First-principles data

Ag at the Σ9 (114)[1-10] symmetric tilt boundary in body-centred cubic Mo, substitutional (Mo replaced), solute loading 1.19 atoms per nm² by r²SCAN → shortest Ag-Mo distance 2.78 Å, Bader charge of the Ag solute -0.34 e, expansion normal to the boundary, relative to the clean one 0.04 Å